Calculated properties

| formula | space group | case | functional | remark | maximum zone-center phonon frequency (no LO-TO splitting) [cm^-1] |
|---|---|---|---|---|---|
| fluorite-type platinum dialuminide | - | +3.38% shear strain between [001] and [110] | PET-MAD-S 1.6 (machine-learned potential) | without LO-TO splitting | 287 |
| AlBN2 | R3m, no. 160 | - | r²SCAN | without LO-TO splitting | 1025 |